At the r2SCAN, quasi-harmonic to first order level, ErNi5B2 (Immm) shows a direction-averaged linear expansion coefficient α$_L$(300 K) computed with the r2SCAN functional of 10.11 ppm/°C, a mean linear CTE (300–1000 K, r2SCAN) of 11.2 ppm/°C, an average Grüneisen parameter at room temperature (r2SCAN) of 1.79 and an isochoric temperature derivative of pressure at room temperature from r2SCAN of 5.94 MPa/K.
At the r2SCAN, quasi-harmonic to first order level, Ca$_3$MoO$_6$ (P2$_1$/c, no. 14) shows a direction-averaged linear expansion coefficient α$_L$(300 K) computed with the r2SCAN functional of 9.65 ppm/°C, a mean linear CTE (300–1000 K, r2SCAN) of 11.1 ppm/°C, an average Grüneisen parameter at room temperature (r2SCAN) of 1.43 and an isochoric temperature derivative of pressure at room temperature from r2SCAN of 3.65 MPa/K.